First-principles data

## γ-MgH2 [Pbcn]
HSE06 results
theoretical E_g^dir: 4.88 eV

## calcite-type ScBO3 [R-3c]
r2SCAN0 results
theoretical E_g^dir: 7.52 eV
mass density: 3.49 g/cm³
energy relative to the most stable decomposition products: -20 meV per atom
experiment: density = 3.45 g/cm³ (calcite type)

## Bi2GeO5 [Pnma, no. 62]
HSE06 results
theoretical E_g^dir: 3.59 eV
theoretical E_g (with SOC): 2.82 eV
experiment: Bi2GeO5 (orthorhombic, Cmc21): optical gap = 3.35 eV (powder, nanostructure, from absorption edge near 370 nm, nanosheet microflowers, UV-vis diffuse reflectance)

## BaSrZr2O6 [I4mm]
HSE06 results
theoretical E_g^dir: 4.81 eV
theoretical E_g (with SOC): 4.79 eV
mass density: 5.77 g/cm³
energy relative to the most stable decomposition products: 26 meV per atom